Simulation summary

With PBE+D3(BJ), we obtain for SnZnNa₂O₄ (P1̄) a calculated energy gap of 1.99 eV.
With LAK, we obtain for RuTiSr₂O₆ (I4/m) a net magnetization of 0.20 μB per atom.
With SevenNet-0 (machine-learned potential), we obtain for RuCrCN (R3m) (remark: doubtful: it relaxed to a cell whose proportions differ from the given one's by over 8%) an atomic volume of 10.3 Å³ per atom.
With DFT-LDA, we obtain for Ni (Fmmm input geometry) a compression modulus of 259 GPa. When it is measured, the bulk modulus is 180 GPa (fcc, approximate value).
With GGA-PBE, we obtain for Li₂NaKSe₂ (P4mm) ((001) in-plane biaxial strain of +2%) (remark: doubtful) a longest Na bond length in the first coordination shell of 3.878 Å.
Calculations on alpha-GaPO4 (P3121) with DFT-LDA yield an ε_s of 5.9. When GaPO4 (P3121) is measured, the static permittivity is 6.1 (α, single crystal, along a, 298 K).
With GGA-PBEsol, we obtain for Pb2HfZrO6 (P4mm) an atomic volume of 14.2 Å³ per atom.
With WC, we obtain for SrS2 (I4/mmm) an atomic volume of 25.3 Å³ per atom.
Calculations on ReVHf (Imma) (+2% [100] uniaxial strain) with GGA-PBEsol yield a unit cell dimension a of 5.263 Å, a b-axis lattice constant of 5.169 Å, a cell length c of 7.237 Å, a density ρ of 14.03 g/cm3, a mean nearest-neighbor separation of 2.722 Å and a shortest V–neighbor distance in the first coordination shell of 2.583 Å.
Calculations on Bi₉NiTm₅ (P4/n) with GGA-PBE yield a unit cell dimension a of 9.783 Å and a cell length c of 8.991 Å.
With MACE-MPA-0 (machine-learned potential), we obtain for AuNiSn2 (P-6m2) an atomic volume of 20.5 Å³ per atom.
Calculations on zinc-blende SnC (F-43m) with HSE06@PBE yield a calculated minimum direct energy gap of 1.329 eV.